Simulation summary

Ni3Ag4Sb2O10 (C2/m, monoclinic); r2SCAN+U; root-mean-square displacement of silver atoms along a at 298 K: 0.116 Å; u_rms(Ag) along b at 298 K: 0.120 Å; Ag c-axis RMS displacement at 298 K: 0.094 Å; root-mean-square displacement of nickel atoms along a at 298 K: 0.067 Å; u_rms(Ni) along b at 298 K: 0.069 Å; Ni c-axis RMS displacement at 298 K: 0.095 Å